| Crystal | Symmetry | System | Method | Remark | Result | experiment |
|---|---|---|---|---|---|---|
| cubic strontium fluoride | - | +2% biaxial strain in the (110) plane, other dimensions held | PBE+D3(BJ)+SOC | - | frequency of the lowest Γ-point optical mode (negative values denote imaginary frequencies) 197.2 cm⁻¹ | - |
| A15 Ti3Ir | Pm-3n | - | r2SCAN | - | frequency of the lowest Γ-point optical mode (negative values denote imaginary frequencies) 97.66 cm⁻¹ | - |
| Ge2Si | Imm2 | at 8 GPa | Tersoff (force field) | - | frequency of the lowest Γ-point optical mode (negative values denote imaginary frequencies) 142.0 cm⁻¹ | - |
| La2GeSiO7 | Cm | - | PBEsol | - | frequency of the lowest Γ-point optical mode (negative values denote imaginary frequencies) 57.69 cm⁻¹; average high-frequency dielectric constant 3.522; long-wavelength index of refraction (isotropic average) 1.877 | - |
| rutile SnO2 | P42/mnm | +3.6% shear strain between [100] and [001] | PET-MAD-S 1.6 (machine-learned potential) | - | frequency of the lowest Γ-point optical mode (negative values denote imaginary frequencies) 114.9 cm⁻¹ | - |
| B1 lithium fluoride | - | +1% uniaxial strain along [001], other dimensions held | PBE | - | frequency of the lowest Γ-point optical mode (negative values denote imaginary frequencies) 250.5 cm⁻¹; average high-frequency dielectric constant 2.047; long-wavelength index of refraction (isotropic average) 1.431; linear birefringence (e-ray index minus o-ray index) 0.002 | unstrained LiF (Fm-3m): electronic permittivity 1.92 (square of refractive index), refractive index 1.39 (visible spectrum) |
| ordered Ta0.5Nb0.5P | Imm2 | -0.8% biaxial strain in the (001) plane | SevenNet-l3i5 (machine-learned potential) | - | frequency of the lowest Γ-point optical mode (negative values denote imaginary frequencies) 129.7 cm⁻¹ | - |
| ordered AlP0.5Sb0.5 | R3m | +1% biaxial strain in the (0001) plane | PBEsol | - | frequency of the lowest Γ-point optical mode (negative values denote imaginary frequencies) 70.09 cm⁻¹ | - |
| MgCo3O4 | P3m1 | - | MACE-MPA-0 (machine-learned potential) | not the ground state | frequency of the lowest Γ-point optical mode (negative values denote imaginary frequencies) 79.61 cm⁻¹ | - |
| alpha-PbO2-type titanium dioxide | - | - | PBEsol | - | frequency of the lowest Γ-point optical mode (negative values denote imaginary frequencies) 147.1 cm⁻¹; average high-frequency dielectric constant 7.511; long-wavelength index of refraction (isotropic average) 2.741 | TiO2 (anatase, I41/amd): refractive index 2.49 (at 589 nm, bulk); TiO2 (rutile, P42/mnm): electronic permittivity 7.3 (square of refractive index) |
| wurtzite ZnO | P63mc | +0.75% uniaxial strain along [11-20] | Tersoff (force field) | - | frequency of the lowest Γ-point optical mode (negative values denote imaginary frequencies) 125.6 cm⁻¹ | - |
| WSeTe | - | ultrathin sheet, +4.8% biaxial strain in its plane | PBEsol | - | frequency of the lowest Γ-point optical mode (negative values denote imaginary frequencies) 136.4 cm⁻¹ | - |
| t-hafnium oxide | - | +2% uniaxial strain along [001] | PBEsol | - | frequency of the lowest Γ-point optical mode (negative values denote imaginary frequencies) 79.16 cm⁻¹ | - |
| ordered Zn0.5Hg0.5I2 | P-4m2 | +1.2% biaxial strain in the (001) plane | PBE+D3(BJ) | - | frequency of the lowest Γ-point optical mode (negative values denote imaginary frequencies) 14.65 cm⁻¹ | - |
| germanium diiodide | - | ultrathin sheet, on the lattice of SnI2 | PET-MAD-S 1.6 (machine-learned potential) | - | frequency of the lowest Γ-point optical mode (negative values denote imaginary frequencies) -40.65 cm⁻¹ | - |
| Mg3Sb2P4 | P-43m | +3.6% biaxial strain in the (001) plane | PBEsol | - | frequency of the lowest Γ-point optical mode (negative values denote imaginary frequencies) 68.26 cm⁻¹ | - |
| ordered InSe0.5S0.5 | R3m | - | optB88-vdW | - | frequency of the lowest Γ-point optical mode (negative values denote imaginary frequencies) 38.46 cm⁻¹ | - |
| HgZnS2 | R3m | +3% biaxial strain in the (0001) plane | PET-OMat-S (machine-learned potential) | - | frequency of the lowest Γ-point optical mode (negative values denote imaginary frequencies) 41.25 cm⁻¹ | - |
| Al2Mo | Fm-3m | - | LDA | - | frequency of the lowest Γ-point optical mode (negative values denote imaginary frequencies) 257.9 cm⁻¹ | - |
| ordered Nb0.5Ta0.5C | R-3m | - | PBEsol | - | frequency of the lowest Γ-point optical mode (negative values denote imaginary frequencies) 106.8 cm⁻¹ | - |
| NaBiNb2O6 | Fm-3m | - | SevenNet-l3i5 (machine-learned potential) | - | frequency of the lowest Γ-point optical mode (negative values denote imaginary frequencies) -144.2 cm⁻¹ | - |
| Ca2SbPO6 | Fm-3m | at 4 GPa | PBE | - | frequency of the lowest Γ-point optical mode (negative values denote imaginary frequencies) -211.0 cm⁻¹ | - |
| GaBP2 | P3m1 | - | SCAN | - | frequency of the lowest Γ-point optical mode (negative values denote imaginary frequencies) 116.3 cm⁻¹ | - |
| ordered KCl0.8I0.2 | R-3m | at 2 GPa | PBEsol | - | frequency of the lowest Γ-point optical mode (negative values denote imaginary frequencies) 46.27 cm⁻¹; average high-frequency dielectric constant 2.658; long-wavelength index of refraction (isotropic average) 1.630; linear birefringence (e-ray index minus o-ray index) -0.017 | - |